Simulation summary

HSE06 hybrid DFT gives MgZnSeTe in R3m ((0001)-plane biaxial strain: +0.8%) a computed smallest direct gap of 2.482 eV.